Computed values

1. Zr2HfSiO8 (space group I-4): GGA-PBEsol (remark: doubtful: it includes the strain energy of another functional's geometry) heat of formation -3.39 eV/atom
2. LiGaTe2 (space group R3m): MACE-MPA-0 (machine-learned potential) heat of formation -0.58 eV/atom
3. LaFe2SbO6 (space group R32): GGA-PBE (remark: not the ground state) heat of formation -1.72 eV/atom
4. InB3N4 (space group Imm2): LDA heat of formation -0.34 eV/atom
5. In2Au2O3S3 (space group C2): RPBE (remark: doubtful: it includes the strain energy of another functional's geometry) heat of formation -0.35 eV/atom
6. WSn2 (space group P6422): r²SCAN (remark: doubtful: it includes the strain energy of another functional's geometry) heat of formation 0.57 eV/atom
7. Li2CrSe2 (space group P-4m2): WC heat of formation -0.77 eV/atom
8. CeCo3Ag2 (space group P6/mmm): PET-OMat-S (machine-learned potential) heat of formation 0.14 eV/atom
9. BiScN2 (space group C2/m): PET-MAD-S 1.6+D3(BJ) (machine-learned potential) heat of formation -0.69 eV/atom
10. InB5N3P3 (space group Amm2): PBEsol+D3 (remark: doubtful: it includes the strain energy of another functional's geometry) heat of formation 0.11 eV/atom
11. Pb4Sn3Se7 (space group R-3m), R-3m-ordered, unlike-pair fraction 43%: GGA-PBEsol (remark: doubtful: it includes the strain energy of another functional's geometry) heat of formation -0.50 eV/atom
12. CdHgS2 (space group R3m): GGA-PBE (remark: doubtful: it includes the strain energy of another functional's geometry) heat of formation -0.36 eV/atom